DFT results

Within HSE06 + SOC, p-type conduction in dilithium 4,4'-biphenyldicarboxylate (C14H8Li2O4) (remark: The holes are so heavy that they may hop rather than move in bands, which the calculation assumes) is found to have a thermoelectric power at 900 K and a carrier density of 1e+18 cm⁻³ of 779 uV/K, a thermoelectric power at 900 K and a carrier density of 1e+19 cm⁻³ of 581 uV/K, a thermoelectric power at 900 K and a carrier density of 1e+20 cm⁻³ of 382 uV/K and a thermoelectric power at 900 K and a carrier density of 1e+21 cm⁻³ of 182 uV/K. Within r2SCAN+U, rhombohedral Li2Ni3AsO8 in R-3 is found to have a mean on-site interatomic force constant (IFC) for Li of 72 N/m, a mean on-site interatomic force constant (IFC) for Ni of 424 N/m, a mean on-site interatomic force constant (IFC) for As of 514 N/m and a mean on-site interatomic force constant (IFC) for O of 248 N/m. Within HSE06 + SOC, p-type conduction in orthorhombic Sr4MgSi2N6 in Fddd is found to have a thermoelectric power at 600 K and a carrier density of 1e+18 cm⁻³ of 732 uV/K, a thermoelectric power at 600 K and a carrier density of 1e+19 cm⁻³ of 533 uV/K, a thermoelectric power at 600 K and a carrier density of 1e+20 cm⁻³ of 335 uV/K and a thermoelectric power at 600 K and a carrier density of 1e+21 cm⁻³ of 140 uV/K. Within r2SCAN + SOC, p-type conduction in monoclinic In2Ti2O7 in C2/m is found to have a thermoelectric power at 600 K and a carrier density of 1e+18 cm⁻³ of 827 uV/K, a thermoelectric power at 600 K and a carrier density of 1e+19 cm⁻³ of 629 uV/K, a thermoelectric power at 600 K and a carrier density of 1e+20 cm⁻³ of 430 uV/K and a thermoelectric power at 600 K and a carrier density of 1e+21 cm⁻³ of 233 uV/K.